compound, space group, method, reflectance (450 nm) [%], reflectance (550 nm) [%], reflectance (633 nm) [%], reflectance (650 nm) [%]
Ta3Mn2, P4/mmm, r2SCAN, 58, 57, 57, 57
LaPtSnH2, P63/mmc, r2SCAN, 39, 44, 35, 35
Ca2ZnGa6, C2/m, r2SCAN, 66, 67, 67, 67
Sc2MgAg, P4/mmm, r2SCAN, 48, 53, 53, 53
HfZn, Pm-3m, r2SCAN, 55, 58, 56, 56
PdPt5, Cmmm, r2SCAN, 74, 78, 82, 83
SrLa3Al8, P3m1, r2SCAN, 63, 62, 61, 61
ScMg2Rh2, Cmmm, r2SCAN, 42, 54, 63, 65
Ta4CN, C2/m, r2SCAN, 48, 51, 53, 53
PdSe2 (palladium diselenide), C2/m, r2SCAN, 50, 56, 54, 54
La8Au2Ga, C2/m, r2SCAN, 64, 67, 66, 66
TiAuSi, Pnma, r2SCAN, 48, 48, 51, 52
LaPt2Ga, Pnma, r2SCAN, 49, 54, 57, 57
V4C3As, P6_3/mmc, r2SCAN, 49, 55, 60, 61
NiPd2Pt2, R-3m, r2SCAN, 66, 69, 72, 73
CaMgAu6, Pmm2, r2SCAN, 58, 75, 80, 80
RhPtZn6, Fmmm, r2SCAN, 57, 63, 69, 70
NdRu4P12 skutterudite, -, r2SCAN, 43, 43, 45, 45
TbNiSi2, Cmcm, r2SCAN, 46, 50, 49, 48
Sr3Cu4Zn4, Immm, r2SCAN, 65, 69, 72, 73
CuZn2Ga8, C2/m, r2SCAN, 78, 76, 77, 78
Y2SiB3, Fmmm, r2SCAN, 46, 42, 40, 39
TaIr2Zn, Pmmm, r2SCAN, 50, 51, 53, 53
Y2RuGe, P2_1/m, r2SCAN, 50, 51, 54, 55
Pd6Au2Bi, C2/m, r2SCAN, 57, 64, 67, 68
Ti3CuC, Pm-3m, r2SCAN, 46, 58, 50, 47
SrLaBi, I4/mmm, r2SCAN+rVV10, 40, 37, 34, 33
La4Pt3Cu, Pm, r2SCAN, 41, 46, 49, 50
SrScGa4, P6/mmm, r2SCAN, 41, 45, 46, 46
La3Ag2Al4, C2/m, r2SCAN, 56, 56, 58, 58
HgBi2, I4/mmm, r2SCAN+rVV10, 66, 77, 77, 76
Ca5Au2Cd, I4/mcm, r2SCAN, 73, 74, 72, 71